Relaxed structures from a DFT study of O on Si's site at the 90° Shockley partial in Si (Fd-3m)

They can include metastable forms and reference structures, such as a clean host or a free molecule. Learned potentials proposed many of the starting structures, and made any amorphous part.

The defect in the dipole's cell (OSi575), relaxed in r2SCAN:
576
Lattice="18.8602 -18.9094 0.0129 21.0645 18.9094 -0.0214 0 0 15.3992" pbc="T T T"
Si 19.658 -16.152 0.025
Si 21.842 -15.346 0.022
Si 15.07 -13.018 0.014
Si 21.743 -12.988 0.015
Si 17.289 -12.21 0.013
Si 23.927 -12.154 0.013
Si 17.259 -9.847 0.011
Si 23.905 -9.81 0.009
Si 19.485 -9.056 0.01
Si 19.518 -6.696 0.01
Si 26.139 -6.679 -0.001
Si 8.261 -5.89 0.01
Si 15.063 -5.914 0.004
Si 21.746 -5.901 0.007
Si 28.353 -5.903 0.02
Si 34.843 -3.659 0.006
Si 28.415 -3.551 0.022
Si 15.165 -3.544 0.003
Si 21.851 -3.543 0.007
Si 3.689 -2.757 0.022
Si 17.437 -2.765 0.005
Si 24.085 -2.748 -0.001
Si 17.73 -0.413 0.013
Si 1.099 0.394 0.035
Si 19.967 0.393 -0.004
Si 20.233 2.745 0.01
Si 7.343 2.792 0.003
Si 13.739 2.895 0.017
Si 22.473 3.547 0.012
Si 36.308 3.539 0.027
Si 15.946 3.607 0.008
Si 16.007 5.944 0.01
Si 22.596 5.905 0.005
Si 18.218 6.709 0.004
Si 24.835 6.689 0.007
Si 11.642 9.072 -0.01
Si 18.245 9.054 0.006
Si 24.88 9.054 0.004
Si 13.847 9.837 0.025
Si 20.453 9.846 0
Si 27.112 9.844 0.019
Si 20.427 12.2 -0.001
Si 27.098 12.214 0.005
Si 16.035 12.923 -0.003
Si 22.634 12.994 -0.003
Si 22.548 15.351 -0.004
Si 18.138 16.113 -0.004
Si 30.629 -2.781 0.13
Si 3.362 -0.398 0.083
Si 7.636 0.428 0.071
Si 34.144 2.659 0.072
Si 13.829 12.172 0.057
Si 13.347 0.611 0.264
Si 31.203 -0.523 0.629
Si 11.135 0.616 1.256
Si 33.378 -0.613 1.677
Si 11.722 -3.438 1.804
Si 30.335 2.669 1.833
Si 10.577 2.869 1.76
Si 18.423 -12.991 1.939
Si 25.026 -12.954 1.924
Si 13.888 -12.274 1.933
Si 20.631 -12.196 1.937
Si 13.887 -9.881 1.926
Si 20.598 -9.841 1.933
Si 27.188 -9.809 1.907
Si 9.429 -9.068 1.933
Si 16.128 -9.074 1.938
Si 29.405 -9.081 1.925
Si 22.807 -9.037 1.934
Si 29.403 -6.759 1.931
Si 9.436 -6.657 1.925
Si 16.164 -6.697 1.94
Si 22.838 -6.687 1.931
Si 18.411 -5.914 1.937
Si 25.053 -5.9 1.924
Si 11.687 -5.841 1.866
Si 18.516 -3.549 1.94
Si 25.148 -3.548 1.922
Si 33.763 -2.903 1.933
Si 20.768 -2.755 1.93
Si 27.366 -2.772 1.947
Si 14.057 -2.71 1.908
Si 21.037 -0.403 1.915
Si 27.615 -0.415 1.872
Si 23.305 0.391 1.866
Si 37.746 0.393 1.932
Si 23.589 2.741 1.92
Si 4.084 2.762 1.938
Si 16.954 2.754 1.94
Si 32.723 3.361 1.893
Si 19.177 3.544 1.938
Si 25.873 3.504 1.922
Si 6.233 3.612 1.907
Si 12.708 3.733 1.922
Si 32.711 5.775 1.907
Si 19.286 5.899 1.931
Si 25.962 5.875 1.918
Si 12.729 6.042 1.931
Si 28.224 6.622 1.949
Si 14.942 6.746 1.935
Si 21.508 6.698 1.931
Si 8.343 6.777 1.862
Si 28.257 9.024 1.929
Si 14.948 9.075 1.947
Si 21.549 9.057 1.929
Si 17.153 9.841 1.933
Si 23.773 9.849 1.929
Si 17.125 12.181 1.936
Si 23.756 12.213 1.926
Si 19.317 12.981 1.927
Si 25.979 13.012 1.93
Si 19.231 15.329 1.926
Si 21.413 16.139 1.922
Si 21.11 18.497 1.937
Si 16.367 -16.157 1.968
Si 18.555 -15.345 1.959
Si 31.59 -5.979 2.011
Si 4.84 -3.532 1.952
Si 7.065 -2.709 1.958
Si 14.526 -0.379 2.009
Si 4.491 0.415 2.003
Si 16.742 0.398 1.962
Si 31.574 -3.647 2.074
Si 6.803 -0.34 2.108
Si 29.815 0.368 2.276
Si 11.235 -0.348 3.462
Si 34.272 0.334 3.688
Si 9.471 3.689 3.695
Si 26.091 -9.058 3.839
Si 12.774 -9.046 3.845
Si 26.098 -6.729 3.849
Si 12.792 -6.645 3.824
Si 24.082 -2.754 3.845
Si 10.664 -2.658 3.752
Si 24.297 -0.4 3.82
Si 36.584 -0.421 3.792
Si 26.517 0.377 3.768
Si 33.965 2.695 3.821
Si 13.678 2.782 3.828
Si 36.201 3.522 3.834
Si 22.616 5.903 3.848
Si 9.449 6.015 3.765
Si 31.605 6.615 3.846
Si 24.861 6.686 3.846
Si 24.905 9.06 3.845
Si 27.149 12.247 3.845
Si 22.623 12.985 3.849
Si 22.531 15.341 3.846
Si 18.117 16.142 3.841
Si 19.666 -16.146 3.882
Si 21.847 -15.339 3.878
Si 15.059 -13.021 3.857
Si 21.736 -12.989 3.864
Si 17.284 -12.221 3.862
Si 23.928 -12.188 3.858
Si 10.545 -9.889 3.858
Si 17.26 -9.855 3.859
Si 23.892 -9.844 3.856
Si 19.486 -9.063 3.858
Si 19.522 -6.703 3.857
Si 28.312 -6.02 3.853
Si 15.053 -5.879 3.864
Si 21.747 -5.904 3.855
Si 8.327 -5.818 3.861
Si 28.339 -3.711 3.86
Si 34.826 -3.614 3.885
Si 15.128 -3.501 3.87
Si 21.854 -3.548 3.851
Si 8.318 -3.399 3.853
Si 3.665 -2.764 3.868
Si 17.421 -2.748 3.867
Si 3.352 -0.404 3.876
Si 17.718 -0.397 3.923
Si 1.124 0.405 3.855
Si 13.429 0.422 3.901
Si 19.989 0.393 3.874
Si 20.26 2.744 3.858
Si 26.981 2.706 3.857
Si 7.3 2.895 3.858
Si 29.322 3.424 3.893
Si 22.509 3.54 3.851
Si 15.891 3.556 3.858
Si 29.347 5.817 3.895
Si 15.982 5.91 3.86
Si 18.199 6.685 3.854
Si 11.639 6.783 3.852
Si 18.234 9.034 3.853
Si 11.635 9.105 3.858
Si 13.849 9.837 3.875
Si 20.441 9.836 3.854
Si 27.147 9.853 3.852
Si 13.834 12.164 3.905
Si 20.417 12.191 3.852
Si 16.022 12.955 3.864
Si 30.471 -2.836 4.017
Si 7.712 0.604 4.123
Si 29.915 -0.579 4.512
Si 9.914 0.607 5.125
Si 27.702 -0.591 5.521
Si 10.445 2.854 5.627
Si 11.713 -3.445 5.739
Si 33.423 -0.428 5.72
Si 37.709 0.392 5.71
Si 8.357 6.758 5.715
Si 21.116 18.51 5.746
Si 16.289 -16.161 5.791
Si 18.503 -15.36 5.795
Si 18.411 -13.001 5.792
Si 25.025 -12.938 5.797
Si 13.935 -12.218 5.785
Si 20.62 -12.208 5.79
Si 20.587 -9.852 5.787
Si 13.913 -9.842 5.771
Si 27.195 -9.817 5.76
Si 9.43 -9.064 5.788
Si 16.148 -9.056 5.782
Si 22.796 -9.055 5.78
Si 29.399 -9.05 5.795
Si 9.436 -6.66 5.785
Si 16.181 -6.688 5.779
Si 22.82 -6.708 5.782
Si 29.397 -6.726 5.803
Si 31.599 -5.975 5.844
Si 18.426 -5.909 5.781
Si 25.032 -5.932 5.776
Si 11.682 -5.844 5.763
Si 4.829 -3.553 5.779
Si 25.099 -3.596 5.778
Si 18.535 -3.55 5.779
Si 27.309 -2.876 5.768
Si 20.786 -2.752 5.779
Si 33.711 -2.791 5.786
Si 7.039 -2.716 5.771
Si 14.018 -2.702 5.819
Si 21.066 -0.403 5.79
Si 4.337 0.41 5.823
Si 16.584 0.404 5.846
Si 23.306 0.403 5.771
Si 16.942 2.748 5.784
Si 4.095 2.775 5.785
Si 23.601 2.753 5.779
Si 19.175 3.535 5.776
Si 25.881 3.528 5.778
Si 32.853 3.499 5.792
Si 6.247 3.636 5.803
Si 12.655 3.589 5.754
Si 12.697 5.936 5.762
Si 19.285 5.893 5.775
Si 25.966 5.893 5.776
Si 32.777 5.87 5.776
Si 14.906 6.707 5.783
Si 21.51 6.687 5.771
Si 28.224 6.655 5.801
Si 14.928 9.05 5.798
Si 21.551 9.046 5.772
Si 28.256 9.042 5.782
Si 17.14 9.816 5.776
Si 23.776 9.835 5.77
Si 17.122 12.156 5.772
Si 23.754 12.199 5.767
Si 19.307 12.986 5.771
Si 25.976 12.993 5.767
Si 19.223 15.343 5.768
Si 21.411 16.146 5.768
Si 31.575 -3.648 5.9
Si 6.541 -0.378 5.883
Si 14.262 -0.339 5.947
Si 30.624 2.688 5.888
Si 31.238 0.384 6.179
Si 9.821 -0.377 7.309
Si 26.782 0.344 7.546
Si 10.414 -2.689 7.597
Si 24.457 -0.404 7.642
Si 34.527 0.368 7.608
Si 9.468 3.681 7.588
Si 9.44 6.005 7.642
Si 19.654 -16.15 7.713
Si 21.839 -15.345 7.716
Si 15.065 -13.008 7.719
Si 21.74 -12.988 7.715
Si 17.287 -12.21 7.719
Si 23.924 -12.155 7.713
Si 10.547 -9.881 7.72
Si 17.26 -9.844 7.714
Si 23.901 -9.813 7.709
Si 12.783 -9.066 7.701
Si 19.486 -9.055 7.713
Si 26.108 -9.027 7.686
Si 12.814 -6.68 7.676
Si 19.521 -6.694 7.712
Si 26.131 -6.686 7.702
Si 8.265 -5.896 7.711
Si 15.07 -5.905 7.706
Si 21.75 -5.9 7.709
Si 28.343 -5.912 7.725
Si 28.391 -3.564 7.735
Si 34.816 -3.638 7.682
Si 8.193 -3.52 7.7
Si 15.169 -3.538 7.705
Si 21.858 -3.541 7.709
Si 3.69 -2.756 7.716
Si 17.442 -2.761 7.704
Si 24.095 -2.746 7.702
Si 17.737 -0.41 7.712
Si 36.737 -0.415 7.665
Si 1.103 0.397 7.727
Si 19.976 0.394 7.694
Si 20.248 2.744 7.701
Si 27.023 2.705 7.681
Si 33.994 2.696 7.735
Si 7.347 2.792 7.702
Si 13.737 2.895 7.716
Si 22.495 3.543 7.696
Si 36.214 3.536 7.716
Si 15.943 3.608 7.704
Si 29.351 5.831 7.726
Si 16.005 5.945 7.706
Si 22.604 5.901 7.698
Si 31.606 6.627 7.707
Si 18.217 6.708 7.699
Si 24.846 6.682 7.697
Si 11.643 6.751 7.683
Si 24.887 9.047 7.698
Si 11.64 9.075 7.692
Si 18.245 9.052 7.7
Si 13.843 9.843 7.725
Si 20.452 9.847 7.694
Si 27.122 9.83 7.704
Si 20.426 12.202 7.692
Si 27.104 12.205 7.696
Si 16.024 12.939 7.687
Si 22.634 12.995 7.691
Si 22.548 15.353 7.689
Si 18.112 16.13 7.69
Si 3.365 -0.397 7.778
Si 7.64 0.428 7.771
Si 29.332 3.442 7.812
Si 13.822 12.179 7.759
Si 30.602 -2.82 7.87
Si 13.347 0.611 7.963
Si 31.138 -0.571 8.385
Si 11.135 0.616 8.956
Si 33.357 -0.618 9.365
Si 11.722 -3.437 9.508
Si 10.577 2.868 9.46
Si 16.354 -16.158 9.631
Si 18.546 -15.347 9.639
Si 18.422 -12.992 9.641
Si 25.027 -12.953 9.623
Si 13.887 -12.274 9.646
Si 20.629 -12.197 9.639
Si 13.887 -9.881 9.635
Si 20.598 -9.841 9.635
Si 27.189 -9.808 9.608
Si 16.127 -9.075 9.642
Si 29.404 -9.078 9.628
Si 22.807 -9.037 9.636
Si 29.404 -6.755 9.637
Si 9.437 -6.656 9.634
Si 16.164 -6.697 9.643
Si 22.838 -6.686 9.634
Si 18.412 -5.913 9.638
Si 25.054 -5.897 9.628
Si 11.687 -5.84 9.573
Si 4.84 -3.532 9.645
Si 18.518 -3.548 9.641
Si 25.149 -3.545 9.632
Si 33.76 -2.907 9.626
Si 20.769 -2.754 9.631
Si 14.057 -2.71 9.609
Si 21.044 -0.402 9.614
Si 27.615 -0.406 9.599
Si 23.316 0.391 9.566
Si 37.743 0.393 9.606
Si 23.592 2.742 9.614
Si 4.085 2.762 9.632
Si 16.953 2.754 9.632
Si 19.177 3.544 9.626
Si 25.874 3.506 9.604
Si 6.234 3.612 9.604
Si 12.709 3.732 9.621
Si 32.709 5.778 9.637
Si 19.286 5.899 9.625
Si 25.961 5.878 9.615
Si 12.729 6.041 9.63
Si 28.215 6.647 9.643
Si 14.943 6.745 9.633
Si 21.508 6.698 9.621
Si 8.343 6.777 9.563
Si 28.253 9.04 9.632
Si 14.949 9.073 9.642
Si 21.549 9.057 9.621
Si 17.153 9.841 9.624
Si 23.773 9.849 9.619
Si 17.126 12.18 9.619
Si 23.756 12.213 9.619
Si 19.317 12.981 9.618
Si 25.979 13.013 9.62
Si 19.229 15.33 9.607
Si 21.412 16.139 9.612
Si 21.108 18.498 9.62
Si 9.429 -9.066 9.651
Si 31.592 -5.983 9.726
Si 27.365 -2.763 9.664
Si 7.065 -2.709 9.655
Si 14.527 -0.379 9.709
Si 4.493 0.415 9.699
Si 16.742 0.398 9.659
Si 32.717 3.365 9.679
Si 31.574 -3.653 9.807
Si 6.804 -0.341 9.806
Si 30.335 2.694 9.917
Si 29.804 0.377 10.058
Si 11.234 -0.345 11.162
Si 34.32 0.289 11.366
Si 9.469 3.688 11.395
Si 26.099 -9.047 11.54
Si 12.788 -6.658 11.529
Si 10.662 -2.654 11.453
Si 24.294 -0.4 11.53
Si 36.618 -0.44 11.475
Si 1.122 0.403 11.544
Si 26.511 0.386 11.491
Si 34.073 2.648 11.504
Si 20.245 2.745 11.548
Si 13.68 2.782 11.527
Si 22.486 3.544 11.533
Si 36.264 3.514 11.529
Si 22.607 5.907 11.542
Si 9.449 6.013 11.464
Si 18.2 6.686 11.55
Si 24.849 6.695 11.537
Si 18.235 9.035 11.548
Si 24.897 9.069 11.541
Si 20.442 9.835 11.548
Si 27.134 9.877 11.544
Si 20.418 12.189 11.544
Si 27.142 12.262 11.541
Si 22.624 12.984 11.543
Si 22.53 15.339 11.539
Si 18.137 16.126 11.535
Si 19.666 -16.148 11.566
Si 21.847 -15.339 11.569
Si 15.058 -13.038 11.563
Si 21.741 -12.987 11.562
Si 17.281 -12.225 11.567
Si 23.932 -12.184 11.557
Si 10.537 -9.916 11.576
Si 17.258 -9.862 11.562
Si 23.899 -9.838 11.556
Si 12.762 -9.066 11.554
Si 19.484 -9.065 11.56
Si 19.519 -6.706 11.558
Si 26.112 -6.714 11.552
Si 28.328 -5.993 11.558
Si 15.047 -5.888 11.566
Si 21.744 -5.904 11.557
Si 8.324 -5.811 11.563
Si 28.368 -3.675 11.573
Si 34.849 -3.638 11.563
Si 15.124 -3.507 11.571
Si 21.849 -3.55 11.553
Si 8.316 -3.394 11.554
Si 3.665 -2.766 11.562
Si 17.416 -2.751 11.566
Si 24.075 -2.752 11.55
Si 3.35 -0.406 11.569
Si 17.715 -0.399 11.621
Si 13.43 0.423 11.6
Si 19.985 0.392 11.57
Si 26.902 2.729 11.588
Si 7.298 2.894 11.557
Si 15.894 3.556 11.555
Si 15.984 5.909 11.557
Si 29.287 5.859 11.616
Si 31.573 6.574 11.574
Si 11.64 6.78 11.552
Si 11.637 9.101 11.558
Si 13.855 9.825 11.576
Si 13.844 12.149 11.607
Si 16.033 12.937 11.553
Si 30.5 -2.775 11.753
Si 7.71 0.604 11.823
Si 29.156 3.513 11.891
Si 29.96 -0.485 12.294
Si 9.912 0.608 12.824
Si 27.719 -0.564 13.245
Si 10.445 2.854 13.327
Si 11.711 -3.444 13.438
Si 33.556 -0.53 13.416
Si 37.728 0.379 13.406
Si 8.357 6.757 13.414
Si 21.129 18.505 13.443
Si 16.337 -16.171 13.489
Si 18.534 -15.361 13.493
Si 18.419 -13.003 13.49
Si 25.025 -12.939 13.496
Si 13.86 -12.334 13.485
Si 20.626 -12.206 13.489
Si 13.874 -9.922 13.471
Si 20.592 -9.85 13.486
Si 27.197 -9.818 13.46
Si 9.42 -9.059 13.488
Si 16.117 -9.099 13.482
Si 22.8 -9.052 13.48
Si 29.401 -9.052 13.493
Si 9.433 -6.656 13.485
Si 16.161 -6.719 13.478
Si 22.825 -6.704 13.481
Si 29.404 -6.728 13.501
Si 31.607 -5.986 13.54
Si 18.409 -5.927 13.481
Si 25.037 -5.924 13.475
Si 11.679 -5.844 13.463
Si 18.521 -3.563 13.479
Si 25.104 -3.587 13.478
Si 4.824 -3.55 13.48
Si 27.314 -2.853 13.471
Si 33.763 -2.865 13.487
Si 20.772 -2.76 13.479
Si 7.034 -2.712 13.471
Si 14.017 -2.703 13.518
Si 21.049 -0.409 13.489
Si 4.329 0.408 13.522
Si 16.582 0.404 13.545
Si 23.283 0.402 13.471
Si 16.942 2.749 13.484
Si 4.088 2.773 13.483
Si 23.53 2.756 13.477
Si 32.961 3.187 13.519
Si 19.173 3.537 13.475
Si 25.773 3.546 13.474
Si 6.242 3.634 13.501
Si 12.656 3.587 13.454
Si 32.679 5.649 13.48
Si 12.699 5.934 13.462
Si 19.282 5.896 13.475
Si 25.935 5.911 13.476
Si 14.91 6.701 13.484
Si 21.508 6.689 13.471
Si 28.179 6.727 13.5
Si 14.933 9.042 13.498
Si 21.548 9.049 13.472
Si 28.232 9.09 13.484
Si 17.145 9.812 13.476
Si 23.772 9.838 13.47
Si 17.129 12.151 13.472
Si 23.75 12.201 13.467
Si 19.315 12.976 13.47
Si 25.971 12.997 13.469
Si 19.236 15.33 13.466
Si 21.42 16.141 13.467
Si 31.603 -3.661 13.594
Si 6.535 -0.376 13.583
Si 14.261 -0.339 13.647
O 31.674 2.11 13.633
Si 31.481 0.459 13.842
Si 9.819 -0.376 15.008
Si 26.747 0.351 15.242
Si 29.172 3.48 15.182
Si 10.412 -2.687 15.295
Si 24.435 -0.406 15.34
Si 34.596 0.324 15.327
Si 26.926 2.716 15.345
Si 9.466 3.68 15.287
Si 9.441 6.004 15.341
Si 10.538 -9.909 15.402
Si 12.771 -9.087 15.391
Si 26.112 -9.022 15.384
Si 12.809 -6.694 15.37
Si 8.19 -3.515 15.398
Si 36.792 -0.436 15.378
Si 29.307 5.841 15.38
Si 31.578 6.584 15.38
Si 11.643 6.748 15.382
